Simulation summary

| Compound | System | Functional | Remark | Result |
|---|---|---|---|---|
| amorphous In-Ga-Zn-O (In:Ga:Zn = 1:1:2) | O atom (neighbours Zn at 1.92 Å (which has 4 O), Zn at 1.97 Å (6 O), In at 2.12 Å (5 O), Ga at 2.17 Å (6 O); 2.95 Å from the defect) at an O vacancy (charge 0; the missing O was bonded to 1 In, 1 Ga and 2 Zn; nearest metals Zn at 1.8 Å, Ga at 2.1 Å, In at 2.5 Å, Zn at 2.6 Å and Zn at 2.9 Å) | LAK ΔSCF on r2SCAN geometries | not checked against measurements; a learned potential made the glass | oxygen 1s core-level binding energy minus its mean value in the film without defects -0.43 eV |
| F atom elimination from RuOF upon gas-phase electron capture to leave the RuO⁻ anion | - | CCSD(T)//ωB97X-D3(BJ) | not checked against measurements; some of this molecule's thresholds have a large triples correction; a ground state's spin is unsure | 0 K thermochemical limit for the reaction 3.39 eV |
| gaseous pyridazine | - | binary-encounter-Bethe (BEB) theory on Hartree-Fock orbitals with an ωB97M-V threshold | not checked against measurements | total electron-impact ionization cross section at 10 eV 0.126 Å²; total electron-impact ionization cross section at 12 eV 0.622 Å²; total electron-impact ionization cross section at 15 eV 1.69 Å²; total electron-impact ionization cross section at 20 eV 3.72 Å²; total electron-impact ionization cross section at 30 eV 7.17 Å²; total electron-impact ionization cross section at 50 eV 10.3 Å² |
| CH3CH adsorbed on Pt(111) | - | rev-vdW-DF2 | - | nearest-neighbour C_ads–Pt_surf distance 2.06 angstrom; d_max(C-H) within the adsorbate 1.11 angstrom; C–C bond length in the adsorbate 1.50 angstrom |